DFT results

Cu₂CdGeTe₃S (010) (Cm, #8) was studied in r2SCAN+rVV10, where its surface energy per unit area equals 0.61 J m⁻².

Within r2SCAN, Sr₄HfO₆ (123̄2) (R3̄c, #167) is found to have a surface energy per unit area of 1.04 J m⁻².

Within r2SCAN, NiCu₈ (I4/mmm, #139) is found to have an E_form of 0.01 eV atom⁻¹.

CoV₂Se₄ (C2/m, #12) was studied in r2SCAN, where its volume per atom equals 18.9 Å³ per atom.